DFT results

Q: What does HSE06 hybrid DFT give for a neutral Zr-on-Ni antisite defect (ZrNi) in ZrNi$_{4}$Ga (F$\bar{4}$3m) (24-atom cell, chemical potentials of the pure elements) (remark: doubtful: it includes the strain energy of another functional's geometry)?
A: The ΔE$_{f}$ is 0.83 eV.

Q: What does DFT (PBEsol) give for a neutral Se vacancy (VSe) (next to 1 As) in a sheet of AsSe$_{2}$ (Se-rich limit, 30-atom supercell)?
A: The ΔE$_{f}$ is 1.04 eV.

Q: What does DFT (PBEsol) give for a neutral Co self-interstitial (Co$_\text{i}$) in CaRuCoSi$_{2}$ (I$\bar{4}$m2) (25-atom cell, chemical potentials of the pure elements)?
A: The ΔE$_{f}$ is 1.60 eV.

Q: What does r2SCAN+rVV10 give for a neutral Mo vacancy (VMo) in Mo$_{2}$CoNi (I4/mmm) (32-atom cell, chemical potentials of the pure elements) (remark: doubtful: it includes the strain energy of another functional's geometry)?
A: The ΔE$_{f}$ is 2.68 eV.